Simulation summary

formula & space group & case & method & remark & result \\
\hline
amorphous In-Zn oxide (In:Zn = 5:1) & - & O atom (bonded to 3 In; to 4 In without the defect; 3.34 Å from the defect) at an O vacancy (charge 0; the missing O was bonded to 3 In; nearest metals In at 1.8 Å, In at 1.9 Å, In at 2.4 Å, Zn at 3.0 Å and In at 3.8 Å) & r²SCAN & such values missed their lab check; a learned potential made the glass & ¹⁷O NMR quadrupolar coupling parameter C_Q 3.55 MHz; EFG asymmetry parameter η 0.37 \\
wurtzite AlN & P63mc & Ca on Al's site next to Zr on Al's site, charge +1, spin 1/2, about C1 symmetry, nucleus: N with 4 Al at 1.85 to 1.90 Å, 2.76 Å from the atom with the most spin & DD-PBE0 on HSE06 geometries & - & a_iso(¹⁴N) 4.30 MHz; axial part b of the ¹⁴N hyperfine interaction (A∥ = a_iso + 2b) 3.86 MHz; ¹⁴N nuclear quadrupole coupling constant -0.07 MHz; net spin within the atom's Voronoi cell 0.067 electrons \\
reaction Si2H6* → 2 SiH3* on Si-terminated tetragonal MoSi2(112) precovered with 4.0 N(CH3)2 per nm² & - & 1.24 nm² cell & harmonic transition-state theory on rev-vdW-DF2 & this method missed its lab check on clean surfaces' barriers; an adsorbed state may be short-lived; the barrier may be too high, as the path starts above the reactants' lowest state & log10(k_rev/s⁻¹) at 300 °C, per site at unit coverages -2.7 \\
amorphous In-Ga oxide (In:Ga = 1:2) & - & O atom (bonded to 1 In and 2 Ga at 1.83 to 2.16 Å), defect-free, quenched sample 7 & LAK on r²SCAN geometries & such values missed their lab check; a learned potential made the glass & ¹⁷O NMR quadrupolar coupling parameter C_Q 3.88 MHz \\
rutile SnO2 & P42/mnm, no. 136 & Sn vacancy, net spin 1 μB at charge -1 and 2 μB at charge -2, in a metastable form at charge -1 & HISS & may be a broken-symmetry spin state; one charge is never the lowest (negative U); from an extrapolated curve; such barriers missed their lab check, and real ones can be far lower & classical barrier for hole capture at charge state -2 (configuration-coordinate diagram) 0.22 eV \\
pristine β-Si3N4(0001) & - & Si atom (bonded to 4 C) of intact adsorbed SiMe4, coverage 0.67 per nm² & HSE06 ΔSCF on r²SCAN+rVV10 geometries & not checked against measurements; the surface is metastable, as it has a lower form; at best metastable, as a reacted form is lower & core-level Si 2p3/2 binding-energy shift (relative to Si bonded to 4 C in gaseous SiMe4) 0.98 eV \\
amorphous In-Zn-O with In:Zn = 1:2 & - & Zn atom (bonded to 4 O; 2.42 Å from the defect) at interstitial H (charge -1; as H on metal; nearest metals Zn at 1.6 Å, In at 2.2 Å, Zn at 2.4 Å, In at 3.1 Å and Zn at 3.1 Å) & r²SCAN & such values missed their lab check; a learned potential made the glass; usually not the lowest form at this charge & ⁶⁷Zn quadrupolar coupling constant C_Q -18.0 MHz; EFG asymmetry parameter η 0.55 \\
aqueous conversion of [Ti(C2O4)2(OH)(H2O)]⁻ (distorted octahedral, singlet, ligand bound by 4 carboxyl O) to [Ti(C2HO4)(C2O4)(OH)2]⁻ (octahedral, singlet, ligand bound by 4 carboxyl O, protonated at carboxyl O) & - & balanced by liquid water; ligand, in any protonation state: oxalate & ωB97M-V/SMD//B3LYP-D4 with no outer waters & not checked against measurements & change in standard Gibbs free energy at 25 °C 12.4 kJ/mol \\